r2SCAN predicts that the N-N pair (interstitial N) in CuAl2 (I4/mcm) (θ phase structure, 96-site supercell, 4.94 Å apart, sharing no host neighbours, each N beside 4 Al) (remark: not checked against measurements; may not be converged with the k-mesh) has a binding energy (positive for attraction) of -0.038 eV.
HSE06+rVV10 on r2SCAN+rVV10 geometries predicts that Ta adatom on free-standing 1H-MoS2 monolayer with a Mo monovacancy (remark: the same calculation in r2SCAN+rVV10 missed its lab check) has a −ΔE_ads at the most stable site, relative to the free atom of 17.04 eV and a ΔE_min (ref. adatom on pristine sheet) of -14.12 eV.
rev-vdW-DF2 on r2SCAN+rVV10 geometries gives one Ca atom on free-standing pristine hexagonal bilayer SiO2 (remark: the same calculation in r2SCAN+rVV10 missed its lab check) a −ΔE_ads at the most stable site, relative to the free atom of 0.45 eV and an energy at the top of the pass-through barrier, relative to the atom far from the sheet of 1.08 eV.
RPBE on rescaled r2SCAN geometries predicts that the Mo_Al + O_i defect complex in Al (#225) (108-site supercell) (remark: not checked against measurements; takes r2SCAN's k-mesh correction, which is too large for this functional; may not be converged with the k-mesh) has a binding energy (most stable structure identified, positive for attraction and negative for repulsion) of 0.089 eV.
rev-vdW-DF2 on r2SCAN+rVV10 geometries gives one Cs atom adsorbed on free-standing monolayer h-BN with a six-atom (one-ring) hole whose 6 rim atoms are each capped by one H (remark: the same calculation in r2SCAN+rVV10 missed its lab check) a −ΔE_ads at the most stable site, relative to the free atom of 0.30 eV, an energy at the top of the pass-through barrier, relative to the atom far from the sheet of 2.34 eV, a ΔE_min (ref. adatom on pristine sheet) of 0.00 eV and an energy of the penetration transition state referenced to the adatom on the pristine sheet of 2.64 eV.
r2SCAN+rVV10 predicts that W single atom + 21.8° 5/7 tilt GB (N-N bonds) in free-standing h-BN monolayer (remark: this method missed its lab check) has a −ΔE_ads at the most stable site, relative to the free atom of 3.06 eV, an energy relative to bulk W at its deepest site of 5.30 eV and a ΔE_min (ref. adatom on pristine sheet) of -2.72 eV.
PBEsol on rescaled r2SCAN geometries predicts that the C_i–F_Cu defect pair in Cu (#225) (108-site supercell, 3.44 Å apart, sharing no host neighbours, C beside 6 Cu) (remark: not checked against measurements) has a binding energy (positive for attraction) of 0.209 eV.
HSE06+rVV10 on r2SCAN+rVV10 geometries gives single Cd atom on a freestanding h-BN sheet, one layer thick, with a divacancy (remark: the same calculation in r2SCAN+rVV10 missed its lab check) a −ΔE_ads at the most stable site, relative to the free atom of 3.92 eV, an energy at the top of the pass-through barrier, relative to the atom far from the sheet of -3.89 eV, a ΔE_min (ref. adatom on pristine sheet) of -3.76 eV and an energy of the penetration transition state referenced to the adatom on the pristine sheet of -3.73 eV.
HSE06+rVV10 on r2SCAN+rVV10 geometries gives one W atom on free-standing pristine graphene (remark: the same calculation in r2SCAN+rVV10 missed its lab check) a −ΔE_ads at the most stable site, relative to the free atom of 0.55 eV and an energy at the top of the pass-through barrier, relative to the atom far from the sheet of 5.62 eV.
HSE06+rVV10 on r2SCAN+rVV10 geometries gives one Pd atom on free-standing graphene with a six-atom hole (one ring) whose 6 rim atoms are replaced by N (remark: the same calculation in r2SCAN+rVV10 missed its lab check) a −ΔE_ads at the most stable site, relative to the free atom of 3.23 eV and a ΔE_min (ref. adatom on pristine sheet) of -2.04 eV.
RPBE on r2SCAN+rVV10 geometries predicts that one Rh atom on a freestanding ML h-BN membrane with a single B-site vacancy (V_B) (remark: the same calculation in r2SCAN+rVV10 missed its lab check) has a −ΔE_ads at the most stable site, relative to the free atom of 7.99 eV, an energy at the top of the pass-through barrier, relative to the atom far from the sheet of -5.34 eV, a ΔE_min (ref. adatom on pristine sheet) of -7.39 eV and an energy of the penetration transition state referenced to the adatom on the pristine sheet of -4.75 eV.
rev-vdW-DF2 on r2SCAN+rVV10 geometries predicts that an Ir atom adsorbed on free-standing defective graphene with a tetravacancy, one C and its first-neighbour shell being absent (remark: the same calculation in r2SCAN+rVV10 missed its lab check) has a −ΔE_ads at the most stable site, relative to the free atom of 6.75 eV and a ΔE_min (ref. adatom on pristine sheet) of -5.25 eV.